Calculated properties

Task: estimate the HSE06 hybrid DFT result for NaLi5H4At2 (C222).
Answer: calculated electronic band gap 3.86 eV

Q: What does HISS give for Ti₃Nb₃C₄N₂ (P4mm)?
A: The calculated electronic band gap is 0.00 eV.

Task: estimate the r²SCAN50 result for GaAl₃As₂BiSb (Cm).
Answer: calculated electronic band gap 2.91 eV

Task: estimate the HSE03 result for Sn2PbTe3 (P6322).
Answer: calculated electronic band gap 0.00 eV